compound  symmetry  theory  result
tetragonal Pd2ZrAl  P4/mmm  DFT (r2SCAN)  unscreened free-electron (Drude) plasma energy 5.93 eV; minimum unscreened plasma energy over polarizations 4.88 eV; first (lowest) plasmon energy 12.60 eV; quasi-static Q_LSPR (−ε1/ε2) at 633 nm 0.64; total solar absorptance of an opaque surface 37 %; visible transmittance T_vis at a film thickness of 10 nm 39 %
CaY2Zn9  R-3m  DFT (r2SCAN)  unscreened free-electron (Drude) plasma energy 4.90 eV; minimum unscreened plasma energy over polarizations 4.49 eV; first (lowest) plasmon energy 12.95 eV; quasi-static Q_LSPR (−ε1/ε2) at 633 nm 0.97; total solar absorptance of an opaque surface 33 %; visible transmittance T_vis at a film thickness of 10 nm 40 %
tetragonal MnTiN2  I4_1/amd  DFT (r2SCAN)  unscreened free-electron (Drude) plasma energy 4.95 eV; minimum unscreened plasma energy over polarizations 2.96 eV; first (lowest) plasmon energy 11.79 eV; quasi-static Q_LSPR (−ε1/ε2) at 633 nm 0.31; total solar absorptance of an opaque surface 48 %; visible transmittance T_vis at a film thickness of 10 nm 57 %
hexagonal Zr3Rh2IrAl3  P-62m  DFT (r2SCAN)  unscreened free-electron (Drude) plasma energy 3.68 eV; minimum unscreened plasma energy over polarizations 2.79 eV; first (lowest) plasmon energy 16.73 eV; total solar absorptance of an opaque surface 44 %; visible transmittance T_vis at a film thickness of 10 nm 20 %; width of the energy range where the principal components of Re ε differ in sign 0.00 eV
La2ScRh3As4  P-4m2  DFT (r2SCAN)  unscreened free-electron (Drude) plasma energy 3.27 eV; minimum unscreened plasma energy over polarizations 1.79 eV; first (lowest) plasmon energy 16.25 eV; total solar absorptance of an opaque surface 52 %; visible transmittance T_vis at a film thickness of 10 nm 33 %; width of the energy range where the principal components of Re ε differ in sign 0.00 eV
hexagonal Sc4GeC2As  P-6m2  DFT (r2SCAN)  unscreened free-electron (Drude) plasma energy 4.99 eV; minimum unscreened plasma energy over polarizations 0.25 eV; first (lowest) plasmon energy 17.45 eV; interband absorption edge 0.35 eV; total solar absorptance of an opaque surface 46 %; visible transmittance T_vis at a film thickness of 10 nm 30 %
tetragonal TaNb2Ir  P4_2/mmc  DFT (r2SCAN)  unscreened free-electron (Drude) plasma energy 4.06 eV; first (lowest) plasmon energy 16.23 eV; quasi-static Q_LSPR (−ε1/ε2) at 633 nm 0.05; total solar absorptance of an opaque surface 35 %; visible transmittance T_vis at a film thickness of 10 nm 11 %; width of the energy range where the principal components of Re ε differ in sign 0.00 eV
hexagonal BaY2Ga6  P6/mmm  DFT (r2SCAN)  unscreened free-electron (Drude) plasma energy 3.39 eV; minimum unscreened plasma energy over polarizations 3.05 eV; first (lowest) plasmon energy 12.53 eV; quasi-static Q_LSPR (−ε1/ε2) at 633 nm 0.06; total solar absorptance of an opaque surface 52 %; visible transmittance T_vis at a film thickness of 10 nm 36 %
monoclinic Pd3Pt2Ga2  C2/m  DFT (r2SCAN)  unscreened free-electron (Drude) plasma energy 5.61 eV; minimum unscreened plasma energy over polarizations 5.23 eV; quasi-static Q_LSPR (−ε1/ε2) at 633 nm 0.35; total solar absorptance of an opaque surface 35 %; visible transmittance T_vis at a film thickness of 10 nm 25 %; width of the energy range where the principal components of Re ε differ in sign 0.00 eV
Pt4Ag  Immm  DFT (r2SCAN)  unscreened free-electron (Drude) plasma energy 5.32 eV; minimum unscreened plasma energy over polarizations 3.67 eV; quasi-static Q_LSPR (−ε1/ε2) at 633 nm 0.85; total solar absorptance of an opaque surface 24 %; visible transmittance T_vis at a film thickness of 10 nm 19 %; width of the energy range where the principal components of Re ε differ in sign 0.00 eV
orthorhombic HfZrIn2  Cmmm  DFT (r2SCAN)  unscreened free-electron (Drude) plasma energy 5.04 eV; minimum unscreened plasma energy over polarizations 4.12 eV; first (lowest) plasmon energy 14.18 eV; total solar absorptance of an opaque surface 47 %; visible transmittance T_vis at a film thickness of 10 nm 28 %; width of the energy range where the principal components of Re ε differ in sign 0.00 eV
tetragonal MnNiIrGa  I-4m2  DFT (r2SCAN)  unscreened free-electron (Drude) plasma energy 2.88 eV; minimum unscreened plasma energy over polarizations 2.53 eV; first (lowest) plasmon energy 16.74 eV; total solar absorptance of an opaque surface 40 %; visible transmittance T_vis at a film thickness of 10 nm 14 %; width of the energy range where the principal components of Re ε differ in sign 0.00 eV